- Li6OCl4 [R-3c]: DFT (r2SCAN) unsigned quadrupole coupling constant (QCC) of O 1.18 MHz, highest pure quadrupole resonance frequency of oxygen 0.353 MHz
- C9H18CoN3OS2 [P-1, No. 2]: r²SCAN+rVV10 unsigned quadrupole coupling constant (QCC) of O 7.94 MHz, highest pure quadrupole resonance frequency of oxygen 2.34 MHz
- Ba2CaCrN4 [Pmmn]: DFT (r2SCAN) unsigned quadrupole coupling constant (QCC) of Ca 4.03 MHz, highest pure quadrupole resonance frequency of calcium 0.864 MHz, EFG Vzz (Cr) -3.34 ×10²¹ V/m², electric field gradient asymmetry η at the chromium nucleus 0.18, unsigned quadrupole coupling constant (QCC) of Cr 12.1 MHz, highest pure quadrupole resonance frequency of chromium 6.09 MHz
- AcNpO6H2 [P-1, No. 2]: DFT (r2SCAN) unsigned quadrupole coupling constant (QCC) of H 0.255 MHz, highest pure quadrupole resonance frequency of hydrogen 0.195 MHz